Calculated properties

formula & case & functional & remark & result \\
\hline
(001)-oriented anatase TiO$_{2}$ after surface hydroxylation (4.7 × 10¹⁴ terminal OH groups/cm²) & surface Ti atom (bonded to 4 O, and to O of the adsorbate; 1.5 Å below the adsorbate-free surface's top heavy atom) beside reacted MeCHO (turned into C2H5O2 (with OH from the slab, on Ti)), 0.78 nm⁻² coverage & r²SCAN ΔSCF on r²SCAN+rVV10 geometries & the real surface's full reconstruction is left out; other products may be lower; less sure for a transition metal in a compound & ΔE$_{B}$(Ti 2p3/2) relative to the substrate line -0.40 eV; initial-state Ti 2p3/2 chemical shift referenced to the substrate signal -0.66 eV; final-state (screening) contribution to the Ti 2p3/2 binding energy shift from the substrate line 0.26 eV \\
clean (100) surface of TiN & surface Ti atom (bonded to 5 N, and to N of the adsorbate; 0.4 Å above the adsorbate-free surface's top heavy atom) beside intact adsorbed NH, 0.86 nm⁻² coverage & RPBE ΔSCF on r²SCAN+rVV10 geometries & its lab check passed, but had no case like this; a bond of the surface opens & ΔE$_{B}$(Ti 2p3/2) relative to the substrate line 0.28 eV \\
bare (001) surface of C54-TiSi$_{2}$ & surface Ti atom (bonded to 8 Si, and to Cl of the adsorbate; 0.1 Å above the adsorbate-free surface's top heavy atom; one of 2 alike) beside intact adsorbed MoCl5, 0.64 nm⁻² coverage & PBEsol ΔSCF on r²SCAN+rVV10 geometries & its lab check passed, but had no case like this; the thin slab distorts; the surface is metastable, as it has a lower form; at best metastable, as a reacted form is lower & ΔE$_{B}$(Ti 2p3/2) relative to the substrate line 0.61 eV \\